## the aqueous equilibrium [Cu(C4H5O6)(H2O)5]⁺ ⇌ [Cu(C4H4O6)(H2O)3] + 2 H2O + H⁺, ligand, in any protonation state: L-tartrate
ωB97M-V/SMD//B3LYP-D4 with no outer waters and a literature proton hydration energy results
remark: this method missed its lab check; the method's mean absolute error on like measurements is 4.1 log units
acid ionization constant (pK_a) at 25 °C: -3.2
ΔrG° at 25 °C: -18.5 kJ mol⁻¹

## the aqueous equilibrium [MoO2(C6H7O7)(OH)] ⇌ [MoO2(C6H6O7)(OH)]⁻ + H⁺, ligand, in any protonation state: citrate
PBE0-D3(BJ)/SMD//B3LYP-D4 with no outer waters and a literature proton hydration energy results
remark: the same calculation in ωB97M-V/SMD missed its lab check; the method's mean absolute error on like measurements is 4.1 log units
acid ionization constant (pK_a) at 25 °C: -3.2

## ionization equilibrium [Rh(OH)₂(H₂O)₄]⁺ ⇌ H⁺ + [Rh(OH)₃(H₂O)₃] in aqueous media
ωB97M-V/SMD//B3LYP-D4 with 12 explicit outer waters plus a DLPNO-CCSD(T) correction found without them results
remark: the same calculation in ωB97M-V/SMD missed its lab check; the method's mean absolute error on like measurements is 1.9 log units
acid ionization constant (pK_a) at 25 °C: 5.4

## the aqueous equilibrium [RuF(OH)3(H2O)2] ⇌ [RuF(OH)4(H2O)]⁻ + H⁺
ωB97M-V/SMD//B3LYP-D4 with 12 explicit outer waters results
remark: this method missed its lab check; the method's mean absolute error on like measurements is 1.6 log units; a structure keeps a stray imaginary mode
acid ionization constant (pK_a) at 25 °C: 5.3
ΔrG° at 25 °C: 30.0 kJ mol⁻¹